compound, system, functional, remark, result
silanol-bearing α-cristobalite SiO₂(101) (4.9 single SiOH/nm²), "one impact of a neutral 50 eV Ar atom, incident along the normal, aimed at a point 0.1 Å from the highest Si atom, on a line that passes 0.87 Å from O at the top and 1.68 Å from H 0.1 Å above the top, slab at 0 K, depths below the host's highest atom, negative above it", r²SCAN molecular dynamics, "one trajectory, not a mean", potential energy change at 27.4 fs 16.50 eV; potential energy change at 37 fs 21.12 eV; potential energy change at 65.1 fs 27.11 eV; potential energy change at 91.9 fs 25.84 eV; potential energy change at 133.4 fs 24.17 eV; potential energy change at 161 fs 24.06 eV
"initially bare TiN(100), after 2.8 exchanges per nm² of N for 3 Cl", "one impact of a neutral 25 eV Ar atom, incident along the normal, aimed at a point 0.1 Å from the highest Ti atom, on a line that passes 0.10 Å from Ti at the top and 0.09 Å from N 1.9 Å below the top, slab at 0 K, depths below the host's highest atom, negative above it", r²SCAN molecular dynamics, "one trajectory, not a mean", potential energy change at 174 fs 9.20 eV; potential energy change at 258.2 fs 9.87 eV
clean W(100) surface, "one impact of a neutral 8 eV He atom, normally incident, aimed 1.87 Å from a top-layer W atom and 0.60 Å from one 1.5 Å deep, substrate temperature 0 K, depths relative to the highest substrate atom, negative above it", r²SCAN molecular dynamics, "one trajectory, not a mean", potential energy change at 21.7 fs 6.69 eV; potential energy change at 27.3 fs 4.96 eV; potential energy change at 37.7 fs 2.90 eV; potential energy change at 45.8 fs 1.14 eV; potential energy change at 49.5 fs 0.67 eV; potential energy change at 56.5 fs 0.44 eV
"rearranged form of bare monoclinic HfO2(001), then modified (O replaced by 2 Br: 0.9 per nm²)", "recoil ejection of HfBr from the surface, kick along the outward normal to the group HfBr as a whole with ligands that it shared with its neighbours, which has 5 Hf-O and 2 Br-Hf bonds to the surface and whose Hf lies 1.92 Å below the highest atom, 1.06 nm² cell at 0 K, one trajectory after a recoil of 20.49 eV", r²SCAN molecular dynamics, -, potential energy change at 115.91 fs 10.94 eV; potential energy change at 140.32 fs 11.81 eV; potential energy change at 167.04 fs 12.26 eV; potential energy change at 197.45 fs 13.33 eV; potential energy change at 236.13 fs 13.99 eV; potential energy change at 278.13 fs 14.49 eV
Cl-terminated Si₀.₅Ge₀.₅(100)-(2×1) (one Cl per dimer atom), "one impact of a neutral 15 eV Ar atom, θ_i = 0°, aim point 0.1 Å off the centre of the largest gap between the top atoms, impact parameters 1.85 Å to Ge (1.2 Å below the top) and 0.23 Å to Ge (2.5 Å below the top), T = 0 K, depth zero at the host's topmost atom and positive inward", r²SCAN molecular dynamics, "one trajectory, not a mean", potential energy change at 48.1 fs 1.01 eV; potential energy change at 56.2 fs 3.33 eV; potential energy change at 71.6 fs 11.19 eV; potential energy change at 101.1 fs 7.47 eV; potential energy change at 155.1 fs 9.79 eV; potential energy change at 191.1 fs 10.03 eV